Simulation summary

r2SCAN on a learned potential's geometries predicts that one additional Cl atom incorporated in an amorphous Ru80P20 matrix (average over structural realizations) (remark: a learned potential made the glass) has a mean hop length along the easiest spanning path of 1.1 angstrom.